Simulation summary

formula, symmetry, case, theory, remark, computed band gap [eV]
YZnSn2, P4/nmm, "(100) surface, 8.6 Å film", HSEsol, -, 0.00
cubic Cs₂TlMnCl₆(110), No. 225, film 14.9 angstroms in thickness, hybrid DFT (HSE06), -, 0.00
orthorhombic ordered Sc₀.₅In₀.₅N(010), No. 26, film 12.2 angstroms in thickness, TASK, -, 2.19
monoclinic PtNi₂Ag₃O₆(010), No. 12, film 4.5 angstroms in thickness, hybrid DFT (HSE06), doubtful, 0.47
monoclinic TaNbSnO₆, No. 5, -, hybrid DFT (HSE06), -, 2.83
hexagonal MgYbGa₄(112̄0), No. 187, film 10.9 angstroms in thickness, HSE12s, -, 0.00
rhombohedral KRhSe₂(112̄0), No. 166, film 5.8 angstroms in thickness, DFT (PBEsol), -, 0.00
hexagonal MgZr₆Bi₂, No. 189, -, r2SCAN+SOC, -, 0.00
orthorhombic NiCu₅Al₆(010), No. 65, film 18.5 angstroms in thickness, HSE12s, -, 0.00
CdZnS2, Pmc21, "(110) surface, 6.8 Å film", HISS, -, 3.41
La4YIn5, P4/mmm, "(110) surface, 10.8 Å film", hybrid DFT (HSE06), -, 0.00
trigonal CsScCdBr₆(112̄0), No. 149, film 7.0 angstroms in thickness, DFT (PBEsol), -, 3.15
orthorhombic CsAg₂Cl₃, No. 63, -, HSE06@PBE, -, 3.72
tetragonal Ti₆Fe₃CoZn₂, No. 107, -, DFT (PBEsol), -, 0.00
trigonal PS₂, No. 164, -, r2SCAN+rVV10, -, 0.00
RhInBi, F-43m, "(110) surface, 20.5 Å film", hybrid DFT (HSE06), -, 0.00
cubic PdNiSb(110), No. 216, film 8.3 angstroms in thickness, TM, -, 0.00
triclinic ordered NbMo₀.₅W₀.₅S₃Se, No. 1, -, r2SCAN+D3(BJ), -, 0.00
cubic KNa₂P(110), No. 225, film 7.6 angstroms in thickness, HSE12s, -, 0.57
Ga4SiGeSe2, I-4, -, DFT (r2SCAN), -, 1.15
WSTe, R3m, -, evGW0@r2SCAN, -, 0.79
monoclinic K₂PdHg₂Cl₈, No. 12, -, revPBE0, -, 4.26
tetragonal Y₄PtIn₃, No. 123, -, r2SCAN+SOC, -, 0.00
orthorhombic BaCd₂(110), No. 74, film 11.0 angstroms in thickness, DFT (PBEsol), -, 0.00